DFT results

crystal	symmetry	case	functional	γ_surf [J/m²]
Nb2CoSi2	Immm, orthorhombic	(112) slab, Si termination above Nb	r2SCAN	2.40
YCoGe	Pnma, orthorhombic	(100) slab, Y termination above Co	r2SCAN	1.66
chalcopyrite TlCuS2	I-42d, tetragonal	(101) slab, half a plane of S termination above Tl	r2SCAN	0.42
Fe5Si	P-3m1, trigonal	(01-12) slab, Fe5Si termination above Fe5Si	r2SCAN	2.28
SrTeO3·H2O	P21/c, monoclinic	(110) slab, Te termination above H	r2SCAN+rVV10	0.50
Y6NiIn2	P-62m, hexagonal	(10-10) slab, Y termination above In	r2SCAN	1.10
ScIr2Ga	P4/mmm, tetragonal	(001) slab, half a plane of ScGa termination above 2 Ir	r2SCAN	2.19
Ca5Ge3	I4/mcm, tetragonal	(101) slab, half a plane of Ca termination above Ca and Ge	r2SCAN	0.86
Ti2N2S	P63/mmc, hexagonal	(10-11) slab, N termination above TiNS	r2SCAN	1.46
SrAlB3O7	Cmme, orthorhombic	(110) slab, half a plane of BO termination above O	r2SCAN	1.37
Ce2Ni5B4	C2/m	(001) surface, ending in half a plane of Ni over Ce	r2SCAN	1.45
Sc2Hf3N4	P-3m1, trigonal	(10-13) slab, HfN termination above ScN	r2SCAN	1.59
NbS	P-6m2, hexagonal	(0001) slab, half a plane of S termination above Nb	r2SCAN	1.07
CaZrGeO5	P-1, triclinic	(10-2) slab, O termination above O and O	r2SCAN	1.20
ThCr2Ge2	I4/mmm, tetragonal	(101) slab, Ge termination above Cr	r2SCAN	1.70
Sc3S4	C2/m	(001) surface, ending in S over Sc	r2SCAN	0.57
Sc3S2	R-3m	(01-15) surface, ending in Sc over S, Sc and S	r2SCAN	0.73
C15 Laves phase BaRh2	-	(100) slab, half a plane of Ba termination above 2 Rh	r2SCAN	0.98
Ti5Si4	Pnma	(001) surface, ending in half a plane of Ti over 2 Si, Si, Si, 4 Ti, 4 Ti, Si, Si, 2 Si, 2 Ti and 2 Si	r2SCAN	2.32
beta-NiC2O4	-	(010) slab, 2 O termination above C	r2SCAN+U	0.38
MgZrPt2	Fm-3m, cubic	(111) slab, half a plane of Mg termination above Pt	r2SCAN	1.46
InAlN2	I-42d	(101) surface, ending in half a plane of N over In	r2SCAN	2.47
vacancy-ordered double perovskite Cs2SnI6	-	(331) slab, CsI3 termination above Sn	r2SCAN+rVV10	0.29
Pd2Pt2SeS3	P-4m2	(114) surface, ending in Pd2Pt2SeS3 over Pd2Pt2SeS3	r2SCAN	0.92
Ta3GeN	Cmcm	(100) surface, ending in Ta3GeN over Ta3GeN	r2SCAN	2.42
ordered inverse spinel Zn2SnO4	P4122, tetragonal	(110) slab, half a plane of Zn termination above ZnO	r2SCAN	1.22
KAsOF4	P21/c, monoclinic	(001) slab, 2 F termination above KF	r2SCAN	0.14
Ti6In2O	C2/m	(001) surface, ending in half a plane of O over Ti3In	r2SCAN	1.57
In3SbTe2	Immm, orthorhombic	(001) slab, Te termination above In	r2SCAN+rVV10	0.52
BaSrAg2P2	P-3m1, trigonal	(10-11) slab, half a plane of Sr termination above Ag	r2SCAN+rVV10	0.95
UIrGa5	P4/mmm, tetragonal	(001) slab, half a plane of Ir termination above 2 Ga	r2SCAN	1.54
Li3Sr3Ni4N4	Immm, orthorhombic	(103) slab, half a plane of Li termination above LiSr	r2SCAN	0.82